Computed values

At the PBEsol level, chromium tantalum niobium boride (CrTa4NbB6) (P2/m) shows an average volume per atom of 11.4 A^3/atom.
According to PET-OMat-S (machine-learned potential), GaIn3P4O16 (C2) has an average volume per atom of 9.8 A^3/atom.